Formula	Case	Theory	Remark	Result
non-crystalline InGaZnO4	Zn atom (bonded to 4 O; 3.78 Å from the defect) at an O vacancy (charge 0; the missing O was bonded to 2 In, 1 Ga and 1 Zn; nearest metals In at 1.9 Å, Zn at 2.0 Å, Ga at 2.0 Å, In at 2.1 Å and Zn at 3.3 Å)	HSE06 on r²SCAN geometries	such values missed their lab check; a learned potential made the glass	C_Q (e²qQ/h) of ⁶⁷Zn 30.1 MHz
a-InGaZnO (In:Ga:Zn = 1:4:1)	Zn atom (bonded to 4 O; 3.03 Å from the defect) at an O vacancy holding two H (charge +2; as one H on metal and a hydroxyl; the missing O was bonded to 1 In and 2 Ga; nearest metals Ga at 1.6 Å, Ga at 2.0 Å, In at 2.6 Å, Ga at 3.2 Å and Ga at 3.3 Å)	DFT-r2SCAN	such values missed their lab check; a learned potential made the glass	C_Q (e²qQ/h) of ⁶⁷Zn 30.9 MHz; quadrupolar asymmetry 0.86
a-In-Zn-O (cation ratio In:Zn = 1:2)	Zn atom (bonded to 4 O at 1.89 to 2.01 Å), non-defective cell, melt-quench realization 2	r²SCAN with semicore states	such values missed their lab check; a learned potential made the glass	C_Q (e²qQ/h) of ⁶⁷Zn 21.3 MHz
a-In-Zn-O (cation ratio In:Zn = 1:1)	Zn atom (bonded to 4 O at 1.89 to 2.04 Å) (the higher in coupling of 2 such), non-defective cell, melt-quench realization 1	LAK on r²SCAN geometries	such values missed their lab check; a learned potential made the glass	C_Q (e²qQ/h) of ⁶⁷Zn -23.0 MHz
a-InGaZnO (In:Ga:Zn = 3:1:2)	Zn atom (bonded to 5 O at 1.95 to 2.23 Å), non-defective cell, melt-quench realization 7	DFT-r2SCAN	such values missed their lab check; a learned potential made the glass	C_Q (e²qQ/h) of ⁶⁷Zn 25.5 MHz; quadrupolar asymmetry 0.74
a-In-Zn-O (cation ratio In:Zn = 1:3)	Zn atom (bonded to 4 O; 3.12 Å from the defect) at an O vacancy (charge +2; the missing O was bonded to 1 In and 3 Zn; nearest metals Zn at 1.7 Å, In at 2.0 Å, Zn at 2.6 Å, Zn at 3.1 Å and Zn at 3.2 Å)	DFT-r2SCAN	such values missed their lab check; a learned potential made the glass	C_Q (e²qQ/h) of ⁶⁷Zn -17.6 MHz; quadrupolar asymmetry 0.42
a-InGaZnO (In:Ga:Zn = 2:1:1)	Zn atom (neighbours O at 1.94, 1.98 and 1.98 Å; H at 1.61 Å; nearest metal Zn at 2.82 Å; 1.61 Å from the defect) at interstitial H (charge -1; as H on metal; nearest metals Zn at 1.6 Å, Zn at 1.7 Å, In at 2.6 Å, Ga at 2.9 Å and Zn at 3.2 Å)	HSE06 on r²SCAN geometries	such values missed their lab check; a learned potential made the glass; usually not the lowest form at this charge; includes a lasting rearrangement of the glass	C_Q (e²qQ/h) of ⁶⁷Zn 9.5 MHz; quadrupolar asymmetry 0.81
a-InGaZnO (In:Ga:Zn = 1:3:6)	Zn atom (bonded to 4 O; 3.71 Å from the defect) at an O vacancy holding one H (charge -1; as H on metal; the missing O was bonded to 1 In, 1 Ga and 2 Zn; nearest metals Ga at 1.9 Å, Zn at 2.0 Å, Zn at 2.3 Å, In at 2.9 Å and Zn at 3.5 Å)	LAK on r²SCAN geometries	such values missed their lab check; a learned potential made the glass; it may ionize in a larger cell; metals trap two of the electrons, and in HSE06 such forms are almost never as stable as charge +1	C_Q (e²qQ/h) of ⁶⁷Zn -14.9 MHz